Simulation summary

At the r2SCAN level, Ag7Ni2 in I4/mmm (remark: doubtful) shows a density of states within about 0.2 eV of the Fermi level of 0.529 states/eV per atom.